We ran r2SCAN with a full core hole on an O atom (neighbours Ga at 1.87 Å (which has 4 O), In at 2.02 Å (4 O), Zn at 2.17 Å (4 O); 1.84 Å from the defect) at an O vacancy (charge +2; the missing O was bonded to 1 In, 2 Ga and 1 Zn; nearest metals Ga at 1.9 Å, Ga at 2.0 Å, Zn at 2.1 Å, In at 2.5 Å and Zn at 3.7 Å) in InGaZnO4 in a low-density amorphous state at 5.24 g/cm³ (1 eV broadening, energies calibrated against the measured ZnO peak) (remark: such values missed their lab check; a learned potential made the glass; includes a lasting rearrangement of the glass) and found that its O K-edge absorption threshold (taken at a cross-section of 0.25 Mb) is 530.68 eV, its centroid energy of the O K-edge absorption spectrum between 528 and 548 eV is 538.44 eV, its O K-edge XANES peak energy (peak 1 of 3) is 532.9 eV, its O K-edge absorption peak energy (2nd of 3 peaks) is 536.3 eV and its O K-edge absorption peak energy (3rd of 3 peaks) is 543.8 eV.